Compound; Space group; System; Method; Remark; Result
TaMo11Ir4; Immm; close pair; optPBE-vdW; -; density of states within about 0.4 eV of the Fermi level 1.062 states/eV per atom
HgZnTe2; Pmn21, no. 31; (100) facet, 4.4 Å thick layer; DFT-HSE06; -; calculated smallest direct gap 2.463 eV
La6SbBi3As2; C2; -; PET-OMAD-S (machine-learned potential); -; "transverse speed of sound in a polycrystal 1.477 km/s; elastic Debye temperature 154.1 K"
ZrPd9Sb2; P4/mmm; neutral Pd vacancy (site 3 of 4), 24-atom cell, from the pure elements; DFT-PBEsol; -; formation energy 1.18 eV
UOs2; P63/mmc, no. 194; -; r2SCAN+rVV10; -; density of states within about 0.4 eV of the Fermi level 1.563 states/eV per atom
zinc-blende BePo; F-43m; (110) surface, 6.2 Å film; DFT-HSE06; -; "mean distance to the nearest neighbour 2.482 Å; distance between the film's outermost nuclei 4.452 Å; shortest distance between two atoms 2.467 Å"
Sc4Mn4Si3Ge; Pm, no. 6; -; HISS; -; calculated band gap 0.00 eV
FeWO4Cl; P4/nmm, no. 129; ultrathin sheet, 2-layer-thick film; TASK; not the ground state; ionization potential 8.83 eV
YScMn2CSi2; Cm, no. 8; -; DFT-PBEsol; without LO-TO splitting; highest zone-center phonon frequency 793 cm⁻¹
Sr2CaSnTe4; P2/m, no. 10; -; DFT-r2SCAN; -; "lattice constant a 8.030 Å; lattice constant b 4.631 Å; lattice constant c 8.046 Å"
Sc7GaN8; C2/m, no. 12; neutral antisite gallium on the scandium sublattice (Ga_Sc) (site 2 of 4), 32-atom simulation cell; DFT-HSE06; -; "calculated widest gap near the Fermi level 1.496 eV; calculated gap between filled and empty levels 1.496 eV"
Al2V2O7; C2/c, no. 15; -; DFT-r2SCAN; -; "lattice constant a 6.466 Å; lattice constant b 8.013 Å; lattice constant c 10.09 Å; density 3.560 g/cm³; mean distance to the nearest neighbour 1.771 Å; β of the conventional cell 107.0 °"